DFT results

hybrid DFT (HSE06) gives Ba₃FeNb₂O₉ (P-3m1) a density of states within about 0.4 eV of the Fermi energy of 0.002 states/eV per atom and a maximum atom-resolved spin moment of 3.630 μB.
DFT (LDA) predicts that In₂Se (P6₃/mmc) (remark: doubtful) has a density of states within about 0.4 eV of the Fermi energy of 0.285 states/eV per atom.
DFT (r2SCAN) predicts that a neutral As vacancy (next to 1 Al and 3 Ga) in Ga2AlNAs2 (Cm) (36-atom cell) has a density of states within about 0.4 eV of the Fermi energy of 0.090 states/eV per atom.
HSE12+SOC gives L10 TiAl a density of states within about 0.4 eV of the Fermi energy of 0.530 states/eV per atom.
hybrid DFT (HSE06) predicts that the Ga_Mg defect in MgAg₂Zn (Fm-3m) (1/8 substitution) has a density of states within about 0.4 eV of the Fermi energy of 0.234 states/eV per atom.
HISS predicts that the v_In[0] defect in SrAgIn₂ (Cmcm) (periodic cell with 32 atoms) has a density of states within about 0.4 eV of the Fermi energy of 0.327 states/eV per atom.
DFT (LDA) predicts that the B_C defect (next to 3 Ge and 1 Si) in Ge₃SiC (Cm) (1/6 substitution) has a density of states within about 0.4 eV of the Fermi energy of 0.094 states/eV per atom.
DFT (PBEsol) predicts that Nb₂VPt (P4₂/mmc) has a density of states within about 0.4 eV of the Fermi energy of 1.176 states/eV per atom, a spin polarisation near the Fermi level of 2.95 % and a maximum atom-resolved spin moment of 0.163 μB.
DFT (PBEsol) predicts that the Co_Nb[0] defect in Heusler NbCo₂Al (periodic cell with 32 atoms) has a density of states within about 0.4 eV of the Fermi energy of 0.643 states/eV per atom, a spin polarisation near the Fermi level of 3.44 %, a M_tot per cell of 16.21 μB and a maximum atom-resolved spin moment of 1.448 μB.
DFT (r2SCAN) gives V₂PtSi₂ (P4/mbm) a density of states within about 0.4 eV of the Fermi energy of 0.693 states/eV per atom.
DFT (r2SCAN) predicts that Ta₄SiSe₈ (F-43m) has a density of states within about 0.4 eV of the Fermi energy of 0.576 states/eV per atom.
hybrid DFT (HSE06) gives the v_As[0] defect in HfRhAs (Pnma) (periodic cell with 24 atoms) a density of states within about 0.4 eV of the Fermi energy of 0.269 states/eV per atom.
DFT (PBEsol) gives the Sn_Ag[0] defect (site 1 of 6) in Ag₁₅InSn₄ (P4/mmm) (periodic cell with 40 atoms) a density of states within about 0.4 eV of the Fermi energy of 0.308 states/eV per atom.
r2SCAN+D3(BJ)-ATM gives the Cd_In defect (site 3 of 3) in Ca₂In₈Ga (Cmmm) (1/24 substitution) a density of states within about 0.4 eV of the Fermi energy of 0.426 states/eV per atom.
mBEEF predicts that Ti₆Pt₇Al₁₆ (Fm-3m) has a density of states within about 0.4 eV of the Fermi energy of 0.297 states/eV per atom.
OFR2 gives Sc substituting for Zr (next to 4 Mg and 8 Zr) in MgZr4Zn (P4/mmm) (1 in 16) a density of states within about 0.4 eV of the Fermi energy of 0.892 states/eV per atom.